Computed values

We ran HISS on oxygen vacancy (V_O) in low-density amorphous InGaZnO₄ (ρ = 5.24 g/cm³) (structure 2, 168 atoms per cell, EF = EC, μ = ½E(O₂)) (remark: a learned potential made the glass; not checked against measurements) and found that its formation energy at the most stable site (charge +2) is 3.29 eV and its formation energy at the most stable site (charge 0) is 2.50 eV.